Zn2AuCu (P4/mmm, no. 123)
functional: LDA
energy of formation: -0.2 eV/atom

PdNiGaAl (P4mm, no. 99)
functional: HSE06
calculated band gap: 0.0 eV

Cu8Co (I4/mmm, no. 139)
functional: PET-OMat-S (machine-learned potential)
elastic constant C44: 82.34 GPa
Poisson's ratio (Hill average): 0.339
longitudinal speed of sound in a polycrystal: 4.927 km/s
transverse speed of sound in a polycrystal: 2.430 km/s
elastic Debye temperature: 357.9 K

GaTaO4 (Cmmm, no. 65)
functional: HSE06
remark: doubtful: it includes the strain energy of another functional's geometry
energy of formation: -2.5 eV/atom

LaAuGe2 (R-3m)
functional: PBEsol
phonon-limited resistivity at 300 K: 27 μΩ cm

Mg3BeS4 (R-3m, no. 166)
functional: PBEsol
shear modulus (Hill average): 42.17 GPa
Young's modulus (Hill average): 108.6 GPa
elastic constant C11: 136.2 GPa
elastic constant C12: 72.90 GPa
elastic constant C13: 43.91 GPa

In3AsSb2 (P3m1)
functional: rVV10
density of states within about 0.2 eV of the Fermi level: 0.055 states/eV per atom

RbLiCdS2 (P3m1, no. 156), on the lattice of CsLiCdS2
functional: HSE06
calculated smallest direct gap: 2.288 eV

TaNbN (P4/nmm, no. 129)
functional: r²SCAN
calculated band gap: 0.0 eV

CaMg5Bi4 (P-3m1)
functional: PET-OMAD-S (machine-learned potential)
elastic constant C44: 20.19 GPa
Poisson's ratio (Hill average): 0.278
longitudinal speed of sound in a polycrystal: 3.366 km/s
transverse speed of sound in a polycrystal: 1.867 km/s
elastic Debye temperature: 202.8 K

chalcopyrite CuBSe2, +1% biaxial strain in the (001) plane
functional: r²SCAN
energy relative to the unstrained cell: 1.420 meV/atom
mean in-plane stress, positive in tension: 1.330 GPa

La2Zr2BiPb (Imma, no. 74)
functional: WC
calculated band gap: 0.0 eV

ZnCo3Ge2 (P6/mmm, no. 191)
functional: PBEsol
volume: 13 Å³/atom

NaLaAuBi (F-43m, no. 216)
functional: SCAN
volume: 27 Å³/atom

L12 Pt3Cu (Pm-3m)
functional: HSE06
calculated band gap: 0.0 eV

Pb5CdSe3Te3 (P3m1, no. 156)
functional: revTPSS
remark: doubtful: it includes the strain energy of another functional's geometry
energy of formation: -0.4 eV/atom